| formula | symmetry | case | functional | remark | result |
|---|---|---|---|---|---|
| AlAuMg2Te4 | I-42m, no. 121 | - | r2SCAN | - | mean atomic volume 31.8 Å^3/atom |
| GeSiC2 | R3m | - | rev-vdW-DF2 | - | formation enthalpy 0.28 eV/atom |
| AlTi2ScO6 | R3, no. 146 | lattice fixed to that of ScTi2VO6 | MS0 | - | mean density of states in a window of roughly ±0.2 eV centred on EF 0.481 states/eV per atom; spin polarization near EF 100 %; largest atomic spin magnetic moment 0.890 Bohr magnetons |
| Fe5Co4Pt | P4/mmm | +3.6% uniaxial strain along [001] | EAM (force field) | doubtful: it relaxed to a cell whose proportions differ from the given one's by over 8% | total energy per atom referenced to zero strain 3.763 meV atom⁻¹; uniaxial tensile stress (negative in compression) 2.820 GPa |
| RhCs2Cl2Br4 | I4/mmm, no. 139 | - | SevenNet-0 (machine-learned potential) | without LO-TO splitting | highest Γ-point phonon frequency 302 cm⁻¹ |
| Ti6O | P-31m | -2.4% biaxial strain in the (11-20) plane | PBEsol+DMFT | - | long-time d-shell moment in the paramagnet (maximum over sites) 0.114 Bohr magnetons; largest instantaneous d-shell moment m_inst 1.650 Bohr magnetons; m*/m_band 1.230 |
| Ti2Cu3Ni | Cmmm | - | BLYP | - | mean density of states in a window of roughly ±0.2 eV centred on EF 1.146 states/eV per atom |
| C14H12O8S4 | P-1, no. 2 | uniaxial strain ∥ [001]: +1% | r²SCAN+D4 | - | direction-averaged hole mass mh (harmonic mean) 2.243 m₀ |
| RuTa5 | Cmmm, no. 65 | - | HISS+SOC | - | theoretical energy gap 0.00 eV |
| SnGe2Te3 | P21/m, no. 11 | - | r²SCAN+rVV10 | - | formation enthalpy -0.09 eV/atom |
| YCsS2 | P63/mmc, no. 194 | - | PBEsol | - | stiffness matrix element C33 90.46 GPa; stiffness matrix element C44 25.64 GPa; VRH Poisson's ratio 0.253; longitudinal wave speed cL in a polycrystal 4.372 km/s; transverse sound velocity vt of the polycrystalline aggregate 2.514 km/s; Debye temperature derived from elastic moduli 274.2 K |
| Pb6Se5 | C2/m, no. 12 | - | HSE06 | - | theoretical energy gap 0.00 eV |